Simulation summary

| compound | symmetry | system | method | result |
|---|---|---|---|---|
| TaScPb2S6 | C2/m, No. 12 | -0.5% uniaxial strain along [100] | PET-OMat-S (machine-learned potential) | strain energy 0.131 meV/atom; σ_uniaxial (tensile > 0) -0.361 GPa |
| NbPb2ScO6 | Amm2, No. 38 | +2% biaxial strain in the (001) plane, other dimensions held | LAK | strain energy 9.141 meV/atom; average in-plane normal stress (+ tensile, − compressive) 5.218 GPa |
| ordered TaW0.25Mo0.75N2 | C2/m, No. 12 | +0.75% biaxial strain in the (010) plane | PET-OMat-S (machine-learned potential) | strain energy 2.527 meV/atom; average in-plane normal stress (+ tensile, − compressive) 5.028 GPa |
| YScGa4N6 | Cm | -1.2% biaxial strain in the (001) plane | MACE-MPA-0 (machine-learned potential) | strain energy 3.021 meV/atom; average in-plane normal stress (+ tensile, − compressive) -3.201 GPa |